First-principles data

[transition-state theory on optB88-vdW//r2SCAN+rVV10 (no better than guessing on published processes)] bare TiN(100) vs. amorphous SiO2 (4.1 OH nm⁻²), initial uptake of (2,4-dimethylpentadienyl)(ethylcyclopentadienyl)ruthenium after the inhibitor acetylacetone (enol) (100 Pa; a full layer wherever it stays), precursor pressure of 10 Pa (remark: r2SCAN+rVV10 missed its lab check on sticking probabilities; first steps on ideal surfaces, not a film's selectivity; one patch of a glass that a learned potential made; the limits are for a further step that takes 1 s or no time; the slab has a lower form; this approach missed its lab check on selectivity; uptake on SiO2 is rough; uptake on TiN(100) is rough): lower limit of log10 of the uptake rate on TiN(100) over that on SiO2 (150 °C) = -62.3, upper limit of log10 of the uptake rate on TiN(100) over that on SiO2 (150 °C) = -58.0